Calculated properties

| compound | symmetry | method | average QTAIM atomic volume of Ta [Å^3] | average QTAIM atomic volume of V [Å^3] | average QTAIM atomic volume of Al [Å^3] |
|---|---|---|---|---|---|
| TaV2Al4 | I4/mmm | r2SCAN | 20.2 | 13.0 | 15.1 |